| compound | case | functional | remark | result |
|---|---|---|---|---|
| aqueous conversion of [In(C2H3O2)(OH)(H2O)4]⁺ (octahedral, singlet, ligand bound by 1 carboxyl O) to [In(C2H3O2)(OH)(H2O)3]⁺ (octahedral, singlet, ligand bound by 2 carboxyl O) | balanced by liquid water; ligand, in any protonation state: acetate | r2SCAN-D4/SMD//B3LYP-D4 with no outer waters | not checked against measurements | standard Gibbs energy change at 25 °C -1.3 kJ/mol |
| the gas-phase reaction Ti(CH3CH(CH3)O)4 → Ti(CH3CH(CH2)O)(CH3CH(CH3)O)2 + CH3CH(CH3)OH | - | transition-state theory on r2SCAN-D4//PBE0-D3(BJ) with Lindemann falloff | the same calculation in ωB97M-V missed its lab check on main-group rates; the saddle lies below the separated products | log10 of the rate constant in s⁻¹ (300 °C, in 100 Pa of N2) -5.5 |
| Ga2O3 in the amorphous phase | O atom (bonded to 3 Ga; 2.68 Å from the defect) (the lower in shift of 2 such) at an O vacancy holding one H (charge -1; as H on metal; the missing O was bonded to 3 Ga; nearest metals Ga at 1.6 Å, Ga at 1.6 Å, Ga at 2.1 Å, Ga at 3.3 Å and Ga at 3.4 Å) | DFT-r2SCAN | not checked against measurements; a learned potential made the glass; metals trap two of the electrons, and in HSE06 such forms are almost never as stable as charge +1; without the cell's charged background, about 0.2 eV higher per unit of positive charge; with the core hole its sign may differ | initial-state O 1s binding-energy shift (relative to its element's mean in the defect-free film) -0.10 eV; initial-state O 1s binding-energy shift (relative to the same atom without the defect) -0.05 eV |
| substitution of C2H4N4 for H2O in aqueous [Ni(H2O)6]²⁺ to form [Ni(C2H4N4)(H2O)5]²⁺ | ligand, in any protonation state: 3-amino-1,2,4-triazole | PBE0-D3(BJ)/SMD//B3LYP-D4 with no outer waters | the same calculation in ωB97M-V/SMD missed its lab check; the method's mean absolute error on like measurements is 8.8 log units | log10 of the binding constant at 25 °C 4.3 |
| tetragonal (P42/nmc) Hf0.5Zr0.5O2 with Ta on 6.25% of the cation sites and N on 3.12% of the anion sites | stress-free, one quasi-random Hf15Zr15Ta2O62N2 cell | r2SCAN+rVV10 | - | volume per cation site 33.40 Å³ |
| amorphous indium gallium zinc oxide with an atomic ratio of In:Ga:Zn = 1:1:2 | O atom (bonded to 1 In and 2 Ga; 3.28 Å from the defect) at an O vacancy (charge +2; the missing O was bonded to 1 In, 1 Ga and 2 Zn; nearest metals Zn at 2.4 Å, In at 2.5 Å, Zn at 2.7 Å, Zn at 2.9 Å and Ga at 3.0 Å) | HSE06 on r2SCAN geometries | such values missed their lab check; a learned potential made the glass; includes a lasting rearrangement of the glass | quadrupole coupling C_Q of ¹⁷O 5.38 MHz |
| Cl in place of one Si atom 0.4 Å below the Si-terminated TaSi2(10-12) surface | Cl relaxes off the site | RPBE on rescaled rev-vdW-DF2 geometries | the same calculation in rev-vdW-DF2 missed its lab check on pure metals | substitution energy (Cl taken from gaseous HCl minus ½ H2, Si returned to solid Si) -0.61 eV; segregation energy (from the like site 4.2 Å deep, negative if this site is favored) -4.53 eV |
| exchange reaction WOCl4(g) + Zn(C2H5)2(g) → WO(C2H5)Cl3(g) + Zn(C2H5)Cl(g) | - | ωB97M-V//ωB97X-D3(BJ) | not checked against measurements | reaction enthalpy at 298 K -79.8 kJ/mol; Gibbs energy of reaction at 100 °C and 1 bar -79.8 kJ/mol; Gibbs energy of reaction at 200 °C and 1 bar -80.0 kJ/mol; Gibbs energy of reaction at 300 °C and 1 bar -80.3 kJ/mol; Gibbs energy of reaction at 400 °C and 1 bar -80.5 kJ/mol |
| vacancy of O at the 180° domain wall on (11-20) in R3c LiNbO3 | Y wall, defect charged +2, at (0.625, 0.875, 0.25) of the rhombohedral cell of the unpolarized parent, 82 Å² of wall for each defect | LDA on r2SCAN+rVV10 geometries | not checked against measurements | barrier for the same area of wall without the defect 0.141 eV |
| elemental silicon | Ag_Si, charge 0, spin 1/2, about Cs symmetry, nucleus: Si with 4 Si at 2.34 to 2.36 Å, 6.73 Å from the atom with the most spin, mean of 3 alike | DFT-HSE06 | not the lowest state that a search found; not HSE06's ground state; may be spin-contaminated; sensitive to the k-mesh; rough, as it's sensitive to the k-mesh; the isotropic part lacks core polarization | isotropic ²⁹Si hyperfine coupling a 18.6 MHz; axial ²⁹Si hyperfine coupling b (A∥ = a + 2b) 3.97 MHz |
| reduced-density amorphous SiO2 | one Kr atom, at the migration bottleneck of one glass model, inside a ring with 9 Si and 9 O members, centred 2.58 Å from the nearest atom before gas insertion, tightest contact 2.88 Å from guest Kr to host O | transition-state theory on r2SCAN+rVV10 | not checked against measurements; the glass is a bond-switching model; may hold only below about 10^5 Pa; uncertain by an order of magnitude or more; a real film may be far more permeable | log10 of the permeability in mol/(m s Pa) (that cell's, dilute gas, 25 °C) -17.3 |
| the aqueous cleavage of the Si-H bond of Si(GeH3)(SiH3)(OH)-H (a cluster model of SiGe) by F⁻ | 3 further explicit waters, etchant at 1 mol/L, associative path | r2SCAN-D4/SMD//B3LYP-D4 | this method missed its lab check | Gibbs energy of the reactant complex relative to the separated reactants (25 °C) 15.5 kJ/mol; Gibbs energy of the first transition state relative to the separated reactants (Si-F forms, 25 °C) 36.9 kJ/mol; Gibbs energy of the first intermediate relative to the separated reactants (adduct, 25 °C) 23.0 kJ/mol; Gibbs energy of the second intermediate relative to the separated reactants (with the bond broken and a new group on the center, 25 °C) 69.3 kJ/mol; Gibbs energy of the third transition state relative to the separated reactants (2 H transfers, 25 °C) 63.5 kJ/mol; Gibbs energy of the product complex relative to the separated reactants (25 °C) -49.7 kJ/mol |